Simulation summary

Compound; Space group; System; Method; Remark; Result
HfTiO4 (hafnium titanate); #12; -; GGA-PBEsol; -; shortest interatomic distance 1.877 Å
GeSi2; P3m1; neutral Ge vacancy (site 2 of 2), 24-atom cell; GGA-PBEsol; -; "mean outward NN displacement Δr around the defect -0.609 Å; maximum displacement of a host atom from its unrelaxed position 2.011 Å"
(0001)-oriented rhombohedral cadmium metastannate surface; -; 20.0 Å film; GGA-PBE; doubtful: it includes the strain energy of another functional's geometry; surface energy 0.6 J m-2
AsGaIn2P2; #44; -; GGA-PBE; -; theoretical minimum direct band gap 0.170 eV
AgLi; -; (110) film, about 13 Å thick, with Ti for the outermost Li; GGA-PBEsol; -; electron work function 4.1 eV
AsO14Sb3Si2; #143; -; SevenNet-0 (machine-learned potential); -; "Voigt–Reuss–Hill shear modulus 22.68 GPa; E_VRH 59.22 GPa; Γ-point frequency of the computational cell's topmost phonon branch 945.1 cm^-1; Poisson's ratio from the Hill-averaged bulk and shear moduli 0.305; longitudinal sound speed in the polycrystalline material 4.469 km/s; transverse sound velocity v_t of the polycrystalline aggregate 2.366 km/s"
(010)-oriented MnPd4Zn surface; #11; 8.3 Å film; DFT-LDA; "not the ground state; doubtful: it includes the strain energy of another functional's geometry"; surface energy 2.1 J m-2
(111)-oriented cubic disilver oxide surface; -; 8.2 Å film; GGA-PBEsol; -; EA 4.6 eV